DFT results

formula & space group & functional & result \\
\hline
hexagonal ScCo3BeB & P6/mmm & r²SCAN & density 6.16 g/cm3; energy above the lowest-energy combination of other phases 25 meV per atom; E_coh 5.04 eV/atom; electronic DOS g(EF) 0.53 per eV per atom \\
RhThI & P4/nmm & r2SCAN+rVV10 & enthalpy of formation -1.04 eV/atom \\
Cu2Ti3O7 & C2/m & HSE & atomic volume 14.2 A^3/atom \\
monoclinic LiCuNbO4 & C2/c & DFT-LDA & largest site-resolved magnetic moment 0.53 μ_B; spontaneous magnetization 0.00 T; magnetic energy difference ΔE = E_other − EFM (lowest-energy other order) -15 meV per magnetic atom \\
tetragonal RbSrBi & P4/nmm & HSE & atomic volume 48.2 A^3/atom \\
orthorhombic NaRhAs & Cmcm & r²SCAN & enthalpy of formation -0.48 eV/atom \\
rhombohedral LiLaTe2 & R-3m & r2SCAN+rVV10 & magnetization M 0.00 μ_B/atom \\
tetragonal ZrV2H6 & I4_1md & r²SCAN & magnetization M 0.00 μ_B/atom \\